Calculations on the transition state of the gas-phase ligand exchange GaH(C2H5)2 + SiH4 → GaH2(C2H5) + SiH3CH2CH3 (singlet path) with ωB97X-D3(BJ) yield an interatomic distance R(Ga-C) of the cleaving bond of 2.18 angstrom, a Ga-C Mayer bond order (breaking bond) of 0.50, an interatomic distance R(Si-H) of the cleaving bond of 1.71 angstrom, a Si-H Mayer bond order (breaking bond) of 0.42, a Ga-H distance (forming bond) of 1.67 angstrom and a Mayer bond order of the forming Ga-H bond of 0.48.